[r2SCAN] amorphous indium gallium zinc oxide with an atomic ratio of In:Ga:Zn = 5:1:3, O atom (bonded to 4 In; 2.97 Å from the defect) at interstitial H (charge +1; as a hydroxyl; nearest metals Zn at 2.6 Å, In at 2.6 Å, In at 2.7 Å, In at 2.7 Å and In at 2.8 Å) (remark: not checked against measurements; a learned potential made the glass; without the cell's charged background, about 0.2 eV higher per unit of positive charge; with the core hole its sign may differ): O 1s binding energy shift in the initial-state approximation, relative to the O mean in the pristine film = 0.47 eV, initial-state ΔBE(O 1s) vs. the same atom without the defect = 0.08 eV
[r2SCAN] amorphous Ga-Zn oxide (Ga:Zn = 5:1), O atom (bonded to 3 Ga; 3.09 Å from the defect) at an O vacancy (charge 0; the missing O was bonded to 2 Ga and 1 Zn; nearest metals Ga at 1.6 Å, Ga at 1.6 Å, Zn at 2.3 Å, Ga at 2.9 Å and Ga at 3.2 Å) (remark: not checked against measurements; a learned potential made the glass; with the core hole its sign may differ): O 1s binding energy shift in the initial-state approximation, relative to the O mean in the pristine film = -0.68 eV, initial-state ΔBE(O 1s) vs. the same atom without the defect = -0.37 eV
[r2SCAN] amorphous In-Zn oxide (In:Zn = 2:1), O atom (bonded to 4 In; 2.94 Å from the defect) at an O vacancy (charge 0; the missing O was bonded to 3 In; nearest metals In at 1.6 Å, In at 2.0 Å, In at 2.4 Å, Zn at 3.1 Å and In at 3.5 Å) (remark: not checked against measurements; a learned potential made the glass; with the core hole its sign may differ): O 1s binding energy shift in the initial-state approximation, relative to the O mean in the pristine film = 0.40 eV, initial-state ΔBE(O 1s) vs. the same atom without the defect = -0.08 eV
[r2SCAN] amorphous In-Zn oxide (In:Zn = 1:3), O atom (bonded to 4 Zn; 3.89 Å from the defect) at an O vacancy (charge +2; the missing O was bonded to 4 Zn; nearest metals Zn at 1.5 Å, Zn at 1.9 Å, Zn at 2.8 Å, Zn at 2.9 Å and Zn at 3.0 Å) (remark: not checked against measurements; a learned potential made the glass; includes a lasting rearrangement of the glass; without the cell's charged background, about 0.2 eV higher per unit of positive charge; with the core hole its sign may differ): O 1s binding energy shift in the initial-state approximation, relative to the O mean in the pristine film = 0.58 eV, initial-state ΔBE(O 1s) vs. the same atom without the defect = 0.60 eV
[r2SCAN] Ga2O3 with an amorphous structure, O atom (bonded to 3 Ga; 3.76 Å from the defect) at an O vacancy (charge +2; the missing O was bonded to 3 Ga; nearest metals Ga at 1.7 Å, Ga at 2.1 Å, Ga at 2.8 Å, Ga at 3.1 Å and Ga at 3.6 Å) (remark: not checked against measurements; a learned potential made the glass; includes a lasting rearrangement of the glass; without the cell's charged background, about 0.2 eV higher per unit of positive charge; with the core hole its sign may differ): O 1s binding energy shift in the initial-state approximation, relative to the O mean in the pristine film = 0.20 eV, initial-state ΔBE(O 1s) vs. the same atom without the defect = 0.25 eV
[r2SCAN] amorphous In-Zn-O with In:Zn = 1:2, O atom (bonded to 1 In and 3 Zn; 3.38 Å from the defect) at an O vacancy holding one H (charge +1; as H on metal; the missing O was bonded to 4 Zn; nearest metals Zn at 1.9 Å, Zn at 1.9 Å, Zn at 2.4 Å, Zn at 3.1 Å and Zn at 3.2 Å) (remark: not checked against measurements; a learned potential made the glass; without the cell's charged background, about 0.2 eV higher per unit of positive charge; with the core hole its sign may differ): O 1s binding energy shift in the initial-state approximation, relative to the O mean in the pristine film = 0.33 eV, initial-state ΔBE(O 1s) vs. the same atom without the defect = 0.07 eV
[r2SCAN] amorphous In-Ga-Zn oxide (In:Ga:Zn = 2:1:2), O atom (bonded to 1 In, 1 Ga and 2 Zn; 2.95 Å from the defect) at an O vacancy holding two H (charge 0; as two H on metals; the missing O was bonded to 3 In and 1 Zn; nearest metals In at 2.0 Å, Zn at 2.1 Å, In at 2.2 Å, In at 2.3 Å and Zn at 3.6 Å) (remark: not checked against measurements; a learned potential made the glass; with the core hole its sign may differ): O 1s binding energy shift in the initial-state approximation, relative to the O mean in the pristine film = 0.31 eV, initial-state ΔBE(O 1s) vs. the same atom without the defect = -0.12 eV
[r2SCAN] amorphous Ga-Zn oxide (Ga:Zn = 1:1), O atom (bonded to 2 Ga and 2 Zn; to 1 Ga and 2 Zn without the defect; 3.63 Å from the defect) at interstitial H (charge -1; as a hydroxyl; nearest metals Zn at 2.4 Å, Zn at 2.4 Å, Zn at 2.5 Å, Zn at 2.6 Å and Ga at 2.7 Å) (remark: not checked against measurements; a learned potential made the glass; metals trap two of the electrons; includes a lasting rearrangement of the glass; without the cell's charged background, about 0.2 eV higher per unit of positive charge; with the core hole its sign may differ): O 1s binding energy shift in the initial-state approximation, relative to the O mean in the pristine film = 0.58 eV, initial-state ΔBE(O 1s) vs. the same atom without the defect = 0.65 eV
[r2SCAN] amorphous Ga-Zn-O with Ga:Zn = 2:1, O atom (neighbours Ga at 1.92 Å (which has 4 O), Zn at 1.94 Å (4 O), Zn at 2.00 Å (4 O), Zn at 2.16 Å (4 O)), pristine structure from quench run 4 (remark: not checked against measurements; a learned potential made the glass): O 1s binding energy shift in the initial-state approximation, relative to the O mean in the pristine film = 0.38 eV
[r2SCAN] amorphous indium gallium zinc oxide with an atomic ratio of In:Ga:Zn = 2:1:3, O atom (bonded to 2 In and 2 Zn; 3.17 Å from the defect) at an O vacancy holding two H (charge 0; as two H on metals; the missing O was bonded to 3 In and 1 Zn; nearest metals In at 2.0 Å, In at 2.1 Å, Zn at 2.5 Å, In at 2.6 Å and Zn at 3.2 Å) (remark: not checked against measurements; a learned potential made the glass; with the core hole its sign may differ): O 1s binding energy shift in the initial-state approximation, relative to the O mean in the pristine film = 0.04 eV, initial-state ΔBE(O 1s) vs. the same atom without the defect = 0.04 eV
[r2SCAN] amorphous indium gallium zinc oxide with an atomic ratio of In:Ga:Zn = 1:4:1, O atom (bonded to 3 Ga; 3.21 Å from the defect) at interstitial H (charge +1; as a hydroxyl; nearest metals Zn at 2.4 Å, Ga at 2.6 Å, In at 2.7 Å, Ga at 2.9 Å and Ga at 3.3 Å) (remark: not checked against measurements; a learned potential made the glass; without the cell's charged background, about 0.2 eV higher per unit of positive charge; with the core hole its sign may differ): O 1s binding energy shift in the initial-state approximation, relative to the O mean in the pristine film = -0.08 eV, initial-state ΔBE(O 1s) vs. the same atom without the defect = -0.06 eV
[r2SCAN] a-InGaZnO4 obtained at a quenching rate of 3 K ps⁻¹, O atom (neighbours Ga at 1.84 Å (which has 4 O), In at 2.16 Å (4 O), In at 2.19 Å (6 O), In at 2.44 Å (6 O); 2.66 Å from the defect) at an O vacancy (charge +2; the missing O was bonded to 2 In, 1 Ga and 1 Zn; nearest metals Zn at 2.3 Å, Ga at 2.3 Å, In at 2.4 Å, In at 2.4 Å and Zn at 3.7 Å) (remark: not checked against measurements; a learned potential made the glass; without the cell's charged background, about 0.2 eV higher per unit of positive charge; with the core hole its sign may differ): O 1s binding energy shift in the initial-state approximation, relative to the O mean in the pristine film = 0.40 eV, initial-state ΔBE(O 1s) vs. the same atom without the defect = 0.61 eV